[r²SCAN+rVV10] CsGeSe2 (space group C2/m): formation enthalpy = -0.84 eV atom⁻¹
[Meep, on r²SCAN with the gap of HSE06] CoRuBe8AlSi (space group R3m): 365 nm extinction ratio as a wire-grid polarizer = 47.7 dB, WGP transmittance at 365 nm = 59 %
[r²SCAN+rVV10] KAsS2 (space group Cc): lattice thermal conductivity along the a axis at 300 K from the Boltzmann transport equation with r2SCAN = 0.78 W m⁻¹ K⁻¹, κ_lat,b (300 K, BTE, r2SCAN) = 0.67 W m⁻¹ K⁻¹, c-axis κ_lat at 300 K from first-principles Boltzmann transport (r²SCAN) = 0.99 W m⁻¹ K⁻¹, phonon MFP at 50% of cumulative κL at 300 K from the Boltzmann transport equation with r2SCAN = 10.1 nm, isotopically pure average lattice thermal conductivity at 300 K (r2SCAN, BTE) = 0.86 W m⁻¹ K⁻¹, four-phonon (4ph) share of scattering among the phonons responsible for heat transport at 300 K from the Peierls–Boltzmann equation in r2SCAN = 11.6 %
[derived from the Bethe-Salpeter equation (on r²SCAN's bands, from G0W0's gap), with any spin-orbit correction] NbBi2YBa4O12 (space group P2/m), gap: G0W0: lowest bright exciton energy (incl. any SOC shift) = 2.36 eV